Calculated properties

[r2SCAN with HSE06 band edges] Ti4Bi2O11 (space group C2/c, monoclinic), Ti interstitial, in the growth that favours it most (remark: further charges may be stable): formation energy with Fermi level in mid gap = -0.07 eV
[r2SCAN with HSE06 band edges] InMg2PN4 (space group Pmn2_1, orthorhombic), N interstitial, in equilibrium with the phases into which the crystal would decompose: formation energy with Fermi level in mid gap = 3.26 eV
[r2SCAN with HSE06 band edges] NaErS2 (space group R-3m), interstitial Er (remark: further charges may be stable): unpaired electrons outside 4f shells (charge +3) = 0.00, unpaired electrons outside 4f shells (charge +2) = 1, unpaired electrons outside 4f shells (charge +1) = 0.00
[r2SCAN] C15 Pt2Eu, (100) face, top layer half a plane of Eu, then 2 Pt: work function = 3.25 eV
[HSE06] ReO2F3 (space group P2_1/c, monoclinic), (100) face, top layer F, then O, from the bulk band edges: electron affinity = 5.04 eV
[r2SCAN on a learned potential's paths] alpha-Ti, Ti vacancy diffusion, path: the easiest that leads in all three directions: migration barrier in all three directions = 0.66 eV
[r2SCAN] CaP4 (space group P21/c), (001) surface, ending in half a plane of P over Ca: work function = 3.61 eV
[r2SCAN+rVV10] CuGa(Te0.25Se0.75)2 (space group I-42d, tetragonal), random alloy: volume = 22.8 Å³/atom